Calculated properties

At the r²SCAN+rVV10 level, diamond(111), with one H on each top C atom, after replacing 9.1 H per nm² by Cl (cell area 0.88 nm²) (remark: from a provisional projection) shows a mean Cl-C ICOHP (added Cl bonded to 1 C) of -7.19 eV and a mean Cl-C bond order ICOBI (added Cl bonded to 1 C) of 0.92.